Compound  Space group  Theory  ε_static (point-charge screening)
barium hafnium nitride (BaHfN₂)  P4/nmm  r2SCAN  27.2
copper magnesium tin telluride (Cu₂MgSnTe₄)  I4̄2m  r2SCAN+rVV10  13.5